Relaxed structures from a DFT study of Y on Hf's site next to a vacancy of O in HfO2 (P21/c)

They can include metastable forms and reference structures, such as a clean host or a free molecule. Learned potentials proposed many of the starting structures, and made any amorphous part.

A periodic cell (Hf47O95Y, charge -2, net moment 1 μB), relaxed in HSE06:
143
Lattice="-4.2489 10.3633 -5.2169 4.2489 10.3633 5.2169 11.0918 -5.1816 -5.2374" pbc="T T T"
Y 7.837 5.303 -8.957
O 6.135 6.534 -7.912
O 6.576 3.772 -7.711
O 6.675 9.028 -7.737
O 8.469 0.855 -7.03
O 3.355 6.031 -7.041
O 8.537 6.042 -6.98
O 8.473 11.238 -7.038
Hf 5.089 4.969 -6.767
Hf 5.09 10.123 -6.761
Hf 7.309 2.372 -6.324
Hf 2.175 7.546 -6.307
Hf 7.316 7.517 -6.335
O 9.019 -1.715 -6.043
O 3.907 3.454 -6.031
O 8.997 3.477 -5.987
O 3.926 8.617 -6.045
O 9.027 8.642 -6.04
O -1.255 8.689 -5.96
O 10.82 -3.89 -5.419
O 0.66 6.39 -5.351
O 10.835 11.595 -5.357
O 5.743 1.253 -5.35
O 10.839 1.259 -5.339
O 5.747 6.423 -5.33
O 10.877 6.449 -5.324
O 5.721 11.606 -5.342
O 0.62 11.663 -5.35
O 1.179 9.077 -5.154
O 6.219 3.922 -5.109
O 6.225 9.1 -5.124
O 8.044 1.714 -4.415
O 2.95 6.892 -4.427
O 8.045 6.907 -4.415
O 2.913 12.082 -4.423
O 8.031 12.069 -4.436
O -2.157 12.196 -4.447
Hf 9.795 -2.41 -4.151
Hf 9.772 7.979 -4.155
Hf 9.746 13.157 -4.157
Hf 4.654 2.811 -4.144
Hf 9.759 2.811 -4.14
Hf 4.643 7.997 -4.148
Hf -0.503 8.127 -4.059
Hf -0.455 13.191 -4.145
Hf 4.625 13.155 -4.141
Hf 6.878 0.206 -3.7
Hf 11.984 0.216 -3.711
Hf 1.746 5.413 -3.709
Hf 6.869 5.399 -3.706
Hf 11.981 5.402 -3.719
Hf 1.67 10.557 -3.705
Hf 6.865 10.566 -3.71
Hf 11.994 10.59 -3.722
Hf 6.868 15.757 -3.706
O 8.6 -0.888 -3.43
O 3.481 4.317 -3.432
O 8.582 4.313 -3.408
O 3.467 9.491 -3.427
O 8.586 9.484 -3.426
O 3.477 14.681 -3.425
O 8.572 14.667 -3.439
O 10.409 11.66 -2.754
O 5.31 1.331 -2.732
O 10.413 1.33 -2.733
O 0.204 6.529 -2.71
O 5.314 6.527 -2.731
O 10.408 6.509 -2.733
O 5.307 11.695 -2.736
O 0.204 11.761 -2.692
O 5.298 16.881 -2.741
O 5.781 -1.337 -2.512
O 5.789 3.849 -2.509
O 10.887 3.847 -2.509
O 0.671 3.856 -2.502
O 0.743 9.034 -2.46
O 5.786 9.032 -2.509
O 10.899 9.014 -2.515
O 0.688 14.245 -2.489
O 5.78 14.204 -2.503
O 2.503 0.878 -1.807
O 7.622 0.856 -1.816
O 2.519 6.068 -1.824
O 7.611 6.054 -1.805
O 12.717 6.054 -1.834
O 2.501 11.241 -1.81
O 7.619 11.23 -1.825
O 2.515 16.425 -1.802
Hf 4.213 -0.216 -1.481
Hf -0.892 4.973 -1.525
Hf 4.229 4.979 -1.542
Hf 9.329 4.968 -1.529
Hf -0.887 10.109 -1.536
Hf 4.195 10.15 -1.549
Hf 9.341 10.148 -1.547
Hf -0.897 15.327 -1.523
Hf 4.228 15.329 -1.521
Hf 1.338 2.388 -1.083
Hf 6.442 2.366 -1.097
Hf 11.533 2.371 -1.1
Hf 1.32 7.545 -1.086
Hf 6.437 7.566 -1.092
Hf 11.561 7.558 -1.099
Hf 1.326 12.742 -1.087
Hf 6.442 12.734 -1.095
Hf 1.314 17.923 -1.075
O 3.062 3.496 -0.836
O 8.158 3.453 -0.818
O 13.21 3.481 -0.824
O 3.051 8.639 -0.803
O 8.153 8.655 -0.805
O 3.053 13.827 -0.806
O 9.986 6.44 -0.125
O 4.875 6.451 -0.118
O 4.878 11.614 -0.13
O 0.163 19.389 0.031
O 0.239 3.943 0.107
O 10.448 3.92 0.105
O 5.373 3.95 0.098
O 0.249 9.089 0.13
O 5.36 9.109 0.101
O 10.467 9.107 0.098
O 0.247 14.289 0.116
O 5.367 14.262 0.114
O 2.073 6.899 0.803
O 7.184 6.909 0.795
O 12.297 6.897 0.785
O 2.087 12.078 0.805
O 7.195 12.067 0.79
O 2.024 17.322 0.836
Hf 3.79 7.994 1.078
Hf 8.9 7.997 1.082
Hf 3.796 13.167 1.082
Hf 6.009 5.404 1.525
Hf 6.01 10.575 1.52
O 2.63 4.348 1.798
O 2.607 9.491 1.801
O 7.714 9.472 1.836
O 2.621 14.685 1.795
O 4.444 6.53 2.496
O 4.451 11.694 2.469
O 4.926 9.036 2.701
Hf 3.349 10.145 3.691

A periodic cell (Hf47O95Y, charge +1), relaxed in HSE06:
143
Lattice="-4.2489 10.3633 -5.2169 4.2489 10.3633 5.2169 11.0918 -5.1816 -5.2374" pbc="T T T"
Y 7.638 5.4 -8.98
O 6.113 6.566 -7.904
O 6.605 3.786 -7.712
O 6.669 9.044 -7.73
O 8.486 11.245 -7.053
O 8.479 0.854 -7.028
O 3.36 6.027 -7.036
O 8.552 6.022 -7.044
Hf 5.096 10.15 -6.76
Hf 5.084 4.954 -6.746
Hf 7.307 2.37 -6.324
Hf 7.31 7.543 -6.32
Hf 2.241 7.564 -6.346
O 9.044 3.477 -6.118
O 9.01 -1.709 -6.043
O 3.901 3.461 -6.02
O 3.93 8.635 -6.042
O 9.028 8.641 -6.031
O -1.317 8.849 -5.771
O 10.805 -3.874 -5.407
O 10.845 1.265 -5.361
O 5.744 1.254 -5.341
O 0.629 6.436 -5.349
O 5.742 6.427 -5.324
O 10.884 6.469 -5.28
O 0.633 11.615 -5.327
O 5.722 11.613 -5.344
O 10.889 11.606 -5.346
O 6.222 3.917 -5.113
O 1.137 9.079 -5.142
O 6.223 9.091 -5.121
O -2.098 12.069 -4.482
O 8.051 1.739 -4.429
O 2.929 6.89 -4.438
O 8.064 6.884 -4.447
O 2.924 12.08 -4.412
O 8.035 12.058 -4.446
Hf 9.76 -2.367 -4.151
Hf 9.764 2.804 -4.16
Hf -0.34 7.818 -4.23
Hf 9.731 13.147 -4.153
Hf 4.664 2.789 -4.148
Hf 4.649 7.979 -4.139
Hf 9.753 8.009 -4.126
Hf -0.465 13.186 -4.142
Hf 4.651 13.168 -4.148
Hf 6.879 0.217 -3.707
Hf 11.984 0.206 -3.71
Hf 1.813 5.352 -3.684
Hf 6.871 5.394 -3.71
Hf 12.006 5.413 -3.672
Hf 1.738 10.594 -3.712
Hf 6.854 10.571 -3.709
Hf 11.987 10.578 -3.697
Hf 6.877 15.754 -3.718
O 8.604 4.322 -3.451
O 8.595 -0.858 -3.43
O 3.498 4.289 -3.404
O 3.416 9.459 -3.41
O 8.565 9.477 -3.407
O 3.466 14.674 -3.407
O 8.594 14.678 -3.435
O 5.305 1.325 -2.727
O 10.416 1.342 -2.75
O 0.248 6.487 -2.721
O 5.306 6.517 -2.727
O 10.414 6.531 -2.719
O 0.161 11.707 -2.692
O 5.283 11.686 -2.737
O 10.411 11.67 -2.743
O 5.313 16.877 -2.731
O 0.305 9.073 -2.639
O 5.787 -1.331 -2.515
O 0.683 3.837 -2.505
O 5.802 3.842 -2.503
O 10.893 3.852 -2.523
O 5.757 9.03 -2.512
O 10.9 9.042 -2.51
O 0.688 14.232 -2.481
O 5.786 14.198 -2.522
O 2.534 0.911 -1.858
O 7.617 0.868 -1.816
O 2.528 6.063 -1.811
O 7.619 6.063 -1.828
O 12.721 6.058 -1.814
O 2.449 11.206 -1.808
O 7.613 11.243 -1.838
O 2.54 16.486 -1.777
Hf 4.229 15.315 -1.56
Hf 4.221 -0.202 -1.525
Hf -0.895 4.952 -1.522
Hf 4.249 4.969 -1.516
Hf 9.331 4.972 -1.543
Hf 4.199 10.149 -1.534
Hf 9.327 10.156 -1.534
Hf -0.896 15.33 -1.519
Hf -0.85 10.259 -1.356
Hf 1.35 2.373 -1.088
Hf 6.448 2.377 -1.096
Hf 11.54 2.377 -1.112
Hf 1.319 7.532 -1.079
Hf 6.44 7.559 -1.093
Hf 11.542 7.568 -1.091
Hf 6.442 12.729 -1.101
Hf 1.347 12.774 -1.074
Hf 1.299 17.961 -1.065
O 3.052 3.499 -0.805
O 8.156 3.462 -0.816
O 13.219 3.471 -0.825
O 2.994 8.66 -0.814
O 8.134 8.672 -0.787
O 3.06 13.823 -0.817
O 4.872 6.449 -0.109
O 9.98 6.436 -0.124
O 4.869 11.624 -0.13
O 0.153 19.407 0.045
O 0.242 3.934 0.111
O 5.371 3.939 0.113
O 10.459 3.922 0.093
O 0.262 9.124 0.115
O 5.325 9.106 0.094
O 10.458 9.108 0.1
O 0.243 14.286 0.128
O 5.367 14.296 0.096
O 2.063 6.893 0.767
O 7.189 6.886 0.781
O 12.284 6.916 0.795
O 7.203 12.047 0.768
O 2.089 12.096 0.812
O 2.051 17.387 0.905
Hf 3.784 7.987 1.076
Hf 8.9 7.981 1.077
Hf 3.808 13.167 1.085
Hf 6.004 5.415 1.533
Hf 6.006 10.575 1.515
O 2.616 4.316 1.812
O 2.609 9.485 1.811
O 2.638 14.707 1.781
O 7.681 9.414 1.88
O 4.442 6.53 2.502
O 4.453 11.684 2.475
O 4.928 9.03 2.712
Hf 3.342 10.143 3.69

A periodic cell (Hf47O95Y, net moment 1 μB), relaxed in HSE06:
143
Lattice="-4.2489 10.3633 -5.2169 4.2489 10.3633 5.2169 11.0918 -5.1816 -5.2374" pbc="T T T"
Y 7.74 5.351 -8.955
O 6.126 6.547 -7.905
O 6.59 3.777 -7.711
O 6.669 9.037 -7.733
O 8.47 0.849 -7.031
O 3.35 6.037 -7.029
O 8.537 6.042 -6.988
O 8.48 11.24 -7.047
Hf 5.087 4.964 -6.757
Hf 5.091 10.141 -6.762
Hf 7.301 2.365 -6.328
Hf 7.31 7.536 -6.324
Hf 2.207 7.559 -6.322
O 9.044 3.451 -6.097
O 9.014 -1.717 -6.04
O 3.903 3.462 -6.027
O 3.911 8.639 -6.036
O 9.024 8.647 -6.033
O -1.273 8.753 -5.894
O 10.819 -3.888 -5.404
O 10.849 1.26 -5.356
O 5.739 1.255 -5.346
O 5.735 6.429 -5.325
O 10.87 6.45 -5.32
O 0.602 6.46 -5.329
O 0.637 11.625 -5.341
O 5.723 11.615 -5.347
O 10.865 11.597 -5.35
O 6.223 3.922 -5.116
O 1.109 9.104 -5.114
O 6.215 9.099 -5.123
O -2.115 12.119 -4.471
O 8.047 1.731 -4.428
O 2.924 6.902 -4.429
O 8.043 6.909 -4.42
O 2.929 12.087 -4.42
O 8.032 12.067 -4.441
Hf 9.764 2.804 -4.158
Hf -0.458 13.186 -4.151
Hf 9.738 13.154 -4.155
Hf 9.777 -2.392 -4.148
Hf 4.657 2.804 -4.149
Hf -0.406 7.928 -4.149
Hf 4.651 7.985 -4.144
Hf 9.756 7.997 -4.14
Hf 4.651 13.171 -4.146
Hf 6.881 0.214 -3.707
Hf 11.987 0.212 -3.714
Hf 1.778 5.381 -3.692
Hf 6.87 5.397 -3.71
Hf 11.994 5.406 -3.694
Hf 1.753 10.593 -3.707
Hf 6.86 10.572 -3.712
Hf 11.985 10.575 -3.708
Hf 6.871 15.758 -3.711
O 8.595 -0.873 -3.43
O 3.487 4.311 -3.422
O 8.597 4.32 -3.448
O 3.454 9.483 -3.418
O 8.577 9.487 -3.418
O 3.472 14.679 -3.413
O 8.581 14.676 -3.433
O 5.308 1.332 -2.735
O 10.414 1.337 -2.748
O 0.208 6.497 -2.72
O 5.306 6.522 -2.729
O 10.412 6.521 -2.731
O 0.183 11.696 -2.718
O 5.296 11.694 -2.738
O 10.41 11.665 -2.748
O 5.301 16.881 -2.727
O 5.783 -1.332 -2.503
O 0.677 3.845 -2.505
O 5.793 3.847 -2.51
O 10.89 3.848 -2.52
O 0.553 9.023 -2.538
O 5.774 9.03 -2.511
O 10.897 9.028 -2.513
O 0.683 14.221 -2.49
O 5.782 14.206 -2.513
O 2.517 0.893 -1.839
O 7.617 0.867 -1.819
O 2.513 6.065 -1.816
O 7.612 6.051 -1.818
O 12.718 6.054 -1.822
O 2.482 11.224 -1.811
O 7.611 11.237 -1.828
O 2.517 16.448 -1.79
Hf 4.217 -0.204 -1.526
Hf -0.898 4.955 -1.52
Hf 4.237 4.976 -1.53
Hf 9.332 4.971 -1.543
Hf 4.212 10.15 -1.535
Hf 9.33 10.151 -1.539
Hf -0.898 15.326 -1.523
Hf 4.219 15.33 -1.54
Hf -0.86 10.193 -1.443
Hf 1.341 2.377 -1.086
Hf 6.446 2.379 -1.103
Hf 11.539 2.375 -1.11
Hf 1.321 7.548 -1.087
Hf 6.44 7.559 -1.095
Hf 11.55 7.561 -1.094
Hf 6.443 12.737 -1.101
Hf 1.335 12.755 -1.082
Hf 1.302 17.942 -1.076
O 3.058 3.494 -0.823
O 8.16 3.46 -0.821
O 13.22 3.475 -0.824
O 3.023 8.654 -0.812
O 8.147 8.654 -0.803
O 3.051 13.825 -0.813
O 4.871 6.449 -0.115
O 9.98 6.437 -0.124
O 4.873 11.626 -0.131
O 0.166 19.395 0.041
O 0.242 3.933 0.11
O 5.373 3.942 0.102
O 10.458 3.925 0.096
O 0.252 9.113 0.12
O 5.342 9.111 0.094
O 10.461 9.108 0.102
O 0.244 14.28 0.12
O 5.358 14.302 0.098
O 2.066 6.903 0.787
O 7.183 6.898 0.79
O 12.288 6.907 0.793
O 2.08 12.089 0.805
O 7.191 12.071 0.78
O 2.047 17.343 0.868
Hf 3.785 7.99 1.077
Hf 8.899 7.987 1.076
Hf 3.798 13.169 1.082
Hf 6.005 5.408 1.526
Hf 6.005 10.58 1.512
O 2.624 4.328 1.801
O 2.609 9.49 1.806
O 7.705 9.457 1.836
O 2.624 14.689 1.791
O 4.441 6.527 2.497
O 4.448 11.69 2.472
O 4.928 9.032 2.704
Hf 3.348 10.145 3.693

A periodic cell (Hf47O95Y, charge -1), relaxed in HSE06:
143
Lattice="-4.2489 10.3633 -5.2169 4.2489 10.3633 5.2169 11.0918 -5.1816 -5.2374" pbc="T T T"
Y 7.795 5.423 -8.982
O 6.111 6.568 -7.901
O 6.593 3.793 -7.712
O 6.663 9.055 -7.73
O 8.487 11.247 -7.053
O 8.48 0.879 -7.048
O 3.35 6.039 -7.032
O 8.544 6.107 -6.986
Hf 5.097 4.973 -6.766
Hf 5.086 10.143 -6.757
Hf 7.295 2.374 -6.324
Hf 2.195 7.553 -6.314
Hf 7.307 7.551 -6.325
O 9.007 -1.702 -6.034
O 3.906 3.467 -6.025
O 9.012 3.467 -6.034
O -1.205 8.634 -6.027
O 3.912 8.637 -6.033
O 9.012 8.672 -6.014
O 10.849 -3.875 -5.412
O 10.85 1.272 -5.353
O 10.848 11.596 -5.35
O 5.735 1.257 -5.344
O 0.639 6.423 -5.344
O 5.739 6.433 -5.322
O 10.867 6.445 -5.339
O 0.625 11.616 -5.335
O 5.732 11.62 -5.348
O 6.22 3.927 -5.11
O 1.111 9.102 -5.114
O 6.214 9.111 -5.118
O 8.044 1.718 -4.425
O 2.934 6.906 -4.417
O 8.037 6.915 -4.409
O 2.935 12.082 -4.426
O 8.044 12.076 -4.437
Hf 9.76 2.809 -4.153
Hf -0.498 13.149 -4.156
Hf 9.763 13.172 -4.156
Hf 9.788 -2.379 -4.147
Hf 4.655 2.808 -4.145
Hf -0.441 7.975 -4.133
Hf 4.656 7.986 -4.143
Hf 9.762 7.987 -4.146
Hf 4.651 13.166 -4.147
Hf 6.874 0.213 -3.702
Hf 11.984 0.218 -3.716
Hf 1.763 5.391 -3.7
Hf 6.87 5.4 -3.705
Hf 11.986 5.402 -3.713
Hf 1.755 10.574 -3.695
Hf 6.874 10.577 -3.71
Hf 11.985 10.578 -3.718
Hf 6.874 15.763 -3.71
O 8.589 -0.877 -3.422
O 3.478 4.308 -3.414
O 8.587 4.315 -3.426
O -1.507 9.475 -3.385
O 3.49 9.503 -3.428
O 8.585 9.489 -3.415
O 3.475 14.671 -3.426
O 8.58 14.677 -3.433
O 5.302 1.334 -2.729
O 10.415 1.337 -2.743
O 0.199 6.517 -2.723
O 5.301 6.514 -2.721
O 10.414 6.512 -2.736
O 0.192 11.704 -2.729
O 5.312 11.697 -2.739
O 10.413 11.67 -2.747
O 5.3 16.881 -2.736
O 5.782 -1.336 -2.502
O 5.787 3.844 -2.506
O 10.892 3.848 -2.516
O 0.668 3.867 -2.509
O 0.752 9.026 -2.48
O 5.79 9.024 -2.507
O 10.897 9.021 -2.51
O 0.678 14.225 -2.482
O 5.783 14.207 -2.51
O 2.483 0.859 -1.794
O 7.612 0.866 -1.816
O 2.507 6.045 -1.808
O 7.611 6.047 -1.808
O 12.727 6.059 -1.833
O 2.509 11.242 -1.816
O 7.616 11.234 -1.817
O 2.504 16.407 -1.813
Hf 4.209 -0.218 -1.518
Hf -0.897 4.969 -1.523
Hf 4.227 4.962 -1.525
Hf 9.333 4.967 -1.537
Hf -0.882 10.144 -1.519
Hf 9.335 10.146 -1.539
Hf 4.223 10.15 -1.538
Hf -0.896 15.322 -1.521
Hf 4.22 15.327 -1.536
Hf 1.339 2.386 -1.099
Hf 6.437 2.373 -1.092
Hf 11.55 2.376 -1.107
Hf 1.338 7.556 -1.088
Hf 6.439 7.555 -1.09
Hf 11.56 7.558 -1.098
Hf 1.325 12.744 -1.091
Hf 6.446 12.743 -1.097
Hf 1.315 17.921 -1.09
O 3.048 3.449 -0.809
O 8.155 3.458 -0.82
O 13.225 3.488 -0.82
O 3.059 8.642 -0.807
O 8.156 8.641 -0.811
O 3.049 13.824 -0.809
O 4.872 6.437 -0.114
O 9.986 6.441 -0.126
O 4.881 11.62 -0.135
O 0.189 19.404 0.032
O 5.346 3.925 0.098
O 10.457 3.928 0.098
O 0.229 3.957 0.101
O 0.242 9.107 0.117
O 5.362 9.109 0.098
O 10.463 9.109 0.103
O 0.245 14.278 0.119
O 5.36 14.282 0.104
O 2.08 6.897 0.799
O 7.177 6.902 0.8
O 12.302 6.902 0.785
O 2.08 12.077 0.794
O 7.184 12.086 0.798
O 2.07 17.264 0.798
Hf 3.793 7.989 1.08
Hf 8.895 7.99 1.078
Hf 3.789 13.169 1.079
Hf 5.999 5.387 1.524
Hf 6.002 10.579 1.509
O 2.604 4.291 1.806
O 2.606 9.484 1.804
O 7.727 9.5 1.801
O 2.606 14.666 1.806
O 4.439 6.52 2.494
O 4.434 11.685 2.455
O 4.93 9.029 2.692
Hf 3.36 10.147 3.686

A periodic cell (Hf47O95Y, charge -1), relaxed in HSE06:
143
Lattice="-4.2489 10.3633 -5.2169 4.2489 10.3633 5.2169 11.0918 -5.1816 -5.2374" pbc="T T T"
Y 7.814 5.312 -8.951
O 6.13 6.54 -7.906
O 6.58 3.773 -7.711
O 6.673 9.033 -7.736
O 8.468 0.849 -7.032
O 3.352 6.044 -7.032
O 8.531 6.045 -6.972
O 8.479 11.239 -7.044
Hf 5.091 4.971 -6.766
Hf 5.089 10.131 -6.761
Hf 7.301 2.364 -6.329
Hf 2.183 7.547 -6.302
Hf 7.313 7.526 -6.332
O 9.034 3.443 -6.054
O 9.016 -1.716 -6.039
O 3.907 3.46 -6.031
O 3.905 8.64 -6.029
O 9.025 8.646 -6.039
O -1.258 8.711 -5.933
O 10.821 -3.89 -5.415
O 10.853 11.594 -5.353
O 5.741 1.254 -5.349
O 10.851 1.256 -5.348
O 0.646 6.413 -5.348
O 5.738 6.429 -5.325
O 10.875 6.451 -5.333
O 0.638 11.631 -5.345
O 5.725 11.612 -5.346
O 6.225 3.924 -5.116
O 1.089 9.107 -5.094
O 6.218 9.102 -5.125
O -2.137 12.164 -4.459
O 8.047 1.72 -4.423
O 2.937 6.907 -4.419
O 8.039 6.914 -4.413
O 2.932 12.087 -4.423
O 8.034 12.07 -4.439
Hf 9.767 2.804 -4.151
Hf 9.765 7.983 -4.152
Hf -0.455 13.184 -4.15
Hf 9.743 13.159 -4.156
Hf 9.791 -2.407 -4.148
Hf 4.654 2.812 -4.148
Hf 4.653 7.99 -4.147
Hf -0.497 8.052 -4.071
Hf 4.649 13.169 -4.144
Hf 6.882 0.21 -3.703
Hf 11.988 0.212 -3.714
Hf 1.751 5.405 -3.706
Hf 6.872 5.398 -3.71
Hf 11.988 5.401 -3.714
Hf 1.748 10.588 -3.698
Hf 6.867 10.569 -3.712
Hf 11.986 10.575 -3.715
Hf 6.87 15.762 -3.708
O 8.596 -0.886 -3.426
O 3.482 4.322 -3.434
O 8.592 4.315 -3.435
O 3.473 9.497 -3.422
O 8.586 9.487 -3.425
O 3.478 14.679 -3.423
O 8.574 14.673 -3.433
O 10.41 11.661 -2.752
O 5.31 1.334 -2.735
O 10.415 1.332 -2.743
O 0.188 6.524 -2.72
O 5.311 6.524 -2.729
O 10.411 6.512 -2.737
O 0.213 11.722 -2.719
O 5.307 11.697 -2.737
O 5.3 16.883 -2.738
O 5.779 -1.333 -2.491
O 5.789 3.849 -2.512
O 10.889 3.845 -2.516
O 0.672 3.856 -2.503
O 0.672 9.023 -2.49
O 5.786 9.029 -2.51
O 10.899 9.019 -2.514
O 0.685 14.23 -2.491
O 5.784 14.208 -2.507
O 2.51 0.881 -1.823
O 7.619 0.864 -1.817
O 7.612 6.048 -1.812
O 2.507 6.063 -1.821
O 12.719 6.054 -1.833
O 2.505 11.233 -1.809
O 7.616 11.231 -1.825
O 2.515 16.432 -1.798
Hf 4.215 -0.21 -1.512
Hf -0.895 4.963 -1.521
Hf 4.228 4.978 -1.541
Hf 9.333 4.969 -1.54
Hf -0.884 10.136 -1.506
Hf 4.218 10.149 -1.536
Hf 9.335 10.147 -1.543
Hf -0.896 15.325 -1.524
Hf 4.225 15.33 -1.527
Hf 1.338 2.383 -1.085
Hf 6.445 2.377 -1.103
Hf 11.539 2.372 -1.108
Hf 1.328 7.551 -1.085
Hf 6.441 7.558 -1.094
Hf 11.559 7.557 -1.098
Hf 1.328 12.743 -1.086
Hf 6.445 12.738 -1.098
Hf 1.308 17.929 -1.079
O 3.066 3.489 -0.836
O 8.162 3.456 -0.823
O 13.215 3.48 -0.823
O 3.047 8.645 -0.809
O 8.154 8.649 -0.808
O 3.051 13.826 -0.809
O 4.874 6.446 -0.117
O 9.985 6.439 -0.128
O 4.88 11.618 -0.13
O 0.166 19.387 0.033
O 0.243 3.936 0.108
O 5.376 3.941 0.098
O 10.456 3.925 0.1
O 0.255 9.095 0.127
O 5.358 9.108 0.098
O 10.464 9.106 0.105
O 0.247 14.283 0.116
O 5.362 14.275 0.108
O 2.075 6.901 0.798
O 7.184 6.903 0.793
O 12.296 6.9 0.786
O 2.087 12.078 0.8
O 7.195 12.071 0.786
O 2.043 17.318 0.848
Hf 3.791 7.991 1.079
Hf 8.901 7.99 1.079
Hf 3.796 13.168 1.081
Hf 6.01 5.402 1.525
Hf 6.008 10.579 1.514
O 2.631 4.338 1.796
O 2.612 9.49 1.802
O 7.715 9.469 1.829
O 2.618 14.681 1.796
O 4.445 6.527 2.496
O 4.453 11.693 2.469
O 4.931 9.033 2.701
Hf 3.35 10.146 3.692
